crystal & symmetry & system & functional & remark & result \\
\hline
amorphous SiO2 with 4.1 OH per nm² & - & etch step (*O)2SiF2 + PF3(g) → (*O)SiF3 + *OPF2 (PF3 breaking the Si-O back bond; once the site has reacted with 1 HF), at the Si that starts bonded to F at 1.57, F at 1.58, O at 1.60 and O at 1.61 Å, whose 1.61 Å bond breaks, 1.45 nm² cell & r2SCAN+rVV10 & one patch of a glass that a learned potential made; one site of one small amorphous model; the surface is metastable, as it has a lower form; so low a frequency is only rough & TS imag. freq. (lower limit) 173 cm-1 \\
amorphous SiO$_2$ with an orthorhombic Hf$_{0.5}$Zr$_{0.5}$O$_2$(100) overlayer & - & O vacancy (charge +2; 5.7 Å into the orthorhombic Hf0.5Zr0.5O2 from the interface; nearest its centre are O at 0.3 Å, Hf at 2.0 Å and Zr at 2.2 Å) in a stack & PBEsol on HSE06 geometries & atoms' shifts narrowly missed their lab check; one small model of the interface; the alloy is an ordered stand-in; atoms move off their sites; the defect has rebonded away from its first site & initial-state contribution to the defect-induced O 1s binding-energy shift of an atom 0.3 Å from the defect's center 0.98 eV; initial-state contribution to the defect-induced Hf 4f binding-energy shift of an atom 2.0 Å from the defect's center 0.34 eV; initial-state contribution to the defect-induced Zr 3d binding-energy shift of an atom 2.2 Å from the defect's center 0.37 eV; initial-state contribution to the defect-induced Hf 4f binding-energy shift of an atom 2.2 Å from the defect's center 0.39 eV; defect-induced initial-state O 1s binding-energy shift averaged over 2 atoms 2.6 Å from the defect center 0.32 eV; initial-state contribution to the defect-induced O 1s binding-energy shift ΔE$_B$, averaged over 2 atoms 2.8 Å from the defect center (algebraically lower of 2 distinct shifts at that distance) 0.22 eV \\
gas-phase reaction GaCl2(O2CH) → GaHCl2 + CO2 & - & - & transition-state theory on CCSD(T)//PBE0-D3(BJ) & not checked against measurements & log10 k∞ (s⁻¹) at 200 °C -5.2; log10 k∞ (s⁻¹) at 300 °C -1.9; log10 k∞ (s⁻¹) at 400 °C 0.4 \\
amorphous HfO2 with 6.7 OH per nm² & - & tetrakis(dimethylamido)hafnium adsorbed on a full inhibitor layer of iodoethane (bound by EtI → C2H5* + I*; 1.7 per nm²), 1.19 nm² cell, gas at 10 Pa & transition-state theory on r2SCAN+rVV10 & not checked against measurements; crowded by its periodic images; one patch of a glass that a learned potential made; with estimated vibrations & log10(θ) at adsorption-desorption equilibrium for the intact molecule, 250 °C, reactions ignored -13.6 \\
reaction dmap* → CH3CHCH2N(CH3)CH3* + O* on Al-terminated θ-CuAl2(001) & - & dmap: 1-dimethylamino-2-propoxide & RPBE//rev-vdW-DF2 & a structure isn't fully relaxed & forward activation barrier from the adsorbed reactant 1.02 eV \\
amorphous InGaZnO4 & - & reaction Zn-O + H2O → Zn-OH + H-O of one molecule with one Zn-O bond, at one 1.97 Å bond picked for a low transition state, with the attacked Zn bonded to 4 O, and the leaving O to 2 Zn and 2 In at angles of 84°, 113° and 166° to the bond & r2SCAN on r2SCAN+rVV10 geometries & not checked against measurements; a learned potential made the glass; other bonds change too; the search is unsure in glasses with a metal & ΔE(free molecule + empty glass → pre-reaction complex) -0.15 eV \\
am-Al$_2$O$_3$ with a surface F concentration of 7.2 at./nm² & - & N atom (bonded to H and 2 C, and to Al of the surface) of intact adsorbed HNMe2, coverage 0.90 per nm² & PBEsol ΔSCF on r2SCAN+rVV10 geometries & not checked against measurements; one small patch, and a learned potential made the glass; the surface is metastable, as it has a lower form & core-level N 1s binding-energy shift (relative to N bonded to H and 2 C in gaseous HNMe2) 2.31 eV \\
gaseous Ta(SH)4 & - & name: tetrakis(sulfanyl)tantalum & binary-encounter-Bethe (BEB) theory on Hartree-Fock orbitals with an ωB97M-V threshold & not checked against measurements; Hartree-Fock's electronic state may differ from DFT's & total electron ionization (EI) cross-section maximum 19.9 Å²; electron energy at which the ionization cross section peaks 63 eV \\
breakdown of Mo(C$_2$H$_4$)Br$_3$ already adsorbed on molybdenum (110) into MoBr$_3$* and C$_2$H$_4$* & - & - & RPBE//rev-vdW-DF2 & a lower path, on which other bonds change too, may exist; a reactant or product has no intact minimum; further bonds break past the saddle & forward activation barrier from the adsorbed reactant 0.88 eV \\
Ir & Fm-3m & under a constant hydrostatic pressure of 8 GPa, in shear on (111) along [11-2], other stresses relaxed, stress and strain counted from the hydrostatic state & DFT (r2SCAN) & not checked against measurements; in r2SCAN an instability sets in before the peak & τ$_{ideal}$ (true shear stress, first peak) 21.6 GPa; γ$_{eng}$ at τ$_{peak}$ 15.2 % \\
V_N defect in the vicinity of the interface between hBN and the MoS$_2$ monolayer & - & 5.1 Å into the h-BN from interface 2, at a site bonded to 3 B, Fermi level at the VBM of monolayer MoS2, against N2 molecules & HISS & one site in one model; not converged with the cell's size; not checked against measurements & formation energy, charge state +1 5.47 eV \\
Si0.5Ge0.5(100)-(2×1), with one Cl on each dimer atom & - & etch step (*Ge)(*GeCl)(*Si)SiCl + H(g) → (*Ge)(*Si)SiHCl + *GeCl• (H• breaking the Si-Ge dimer bond, from the Si side), 1.22 nm² cell & r2SCAN+rVV10 & one random arrangement of the alloy & bond distance of the new Si–H bond in the final state 1.48 angstrom \\